First-principles data

HSE06 hybrid DFT run on trigonal KTiO(BO3) (#143) finished: calculated band gap = 4.8 eV
r2SCAN meta-GGA run on trigonal HfTiGaC (#164) finished: calculated band gap = 0.0 eV
DFT (PBEsol) run on tetragonal La3YSb2 (#115) finished: calculated band gap = 0.0 eV
HSE06 hybrid DFT run on rhombohedral KCoC4O4 (#146) finished: calculated band gap = 5.2 eV